1. layered perovskite Sr₂MoO₄, under biaxial strain of +1.6% in the (100) plane: GGA-PBEsol volume per atom 14.1 Å^3/atom
2. scandium gallium oxide ScGa₃O₆ (Cm): GGA-PBEsol shortest center-to-vertex distance in the O coordination polyhedron 1.835 Å, maximum first-shell bond length around oxygen 2.158 Å
3. ordered In₀.₇₅Ga₀.₂₅Sb (R3m): MACE-MPA-0 (machine-learned potential) C44 15.96 GPa, VRH Poisson's ratio 0.309, empirically predicted hardness HV 2.816 GPa, vL (polycrystal) 3.527 km/s, shear sound speed (polycrystalline) 1.856 km/s, θD from elastic constants 189.7 K
4. YInN2 (P4/mmm): PET-MAD-S 1.6 (machine-learned potential) (remark: without LO-TO splitting) highest Γ-point phonon frequency 462 cm^-1